## ordered ScVGe0.5Si0.5 in P4mm, +2% uniaxial deformation along [100], cell otherwise fixed
GGA-PBEsol results
density of electronic states g(E) within roughly 0.2 eV on either side of the Fermi level: 0.995 states/eV per atom
spin polarization ratio near the Fermi energy: 4.60 %
largest atomic spin magnetic moment: 0.149 Bohr magnetons